Q: What does transition-state theory on rev-vdW-DF2//r²SCAN+rVV10 (no better than guessing on published processes) give for the initial uptake of tricarbonyl(trimethylenemethane)ruthenium after the inhibitor hexafluoroacetylacetone (enol) (100 Pa; a full layer wherever it stays) on clean TiN(100) versus amorphous SiO2 with a surface OH density of 4.1 per nm² (precursor partial pressure 10 Pa) (remark: this method missed its lab check on sticking probabilities; first steps on ideal surfaces, not a film's selectivity; one patch of a glass that a learned potential made; the limits are for a further step that takes 1 s or no time; the reference surface relaxed to a lower form; the slab has a lower form; this approach missed its lab check on selectivity; uptake on TiN(100) may be too low)?
A: The lower bound of log10 of the TiN(100)-to-SiO2 uptake-rate ratio at 250 °C is -34.8, the lower bound of log10 of the TiN(100)-to-SiO2 uptake-rate ratio at 350 °C is -29.3, the upper estimate of the log10 relative uptake rate, TiN (100) versus SiO2, at 250 °C is -32.5 and the upper estimate of the log10 relative uptake rate, TiN (100) versus SiO2, at 350 °C is -25.3.